Calculations on the (110) LiBa2InTe3 surface in Cmce with r2SCAN yield a surface energy σ of 0.3 J/m².
With r2SCAN, we obtain for the (11-20) Mn9Pd10Ge8 surface in R3 a surface energy σ of 1.3 J/m².
With r2SCAN, we obtain for the (100) TiSbTe surface in P4/nmm a surface energy σ of 0.3 J/m².
Calculations on the (041) Nb5N8 surface in Cmm2 with r2SCAN yield a surface energy σ of 1.2 J/m².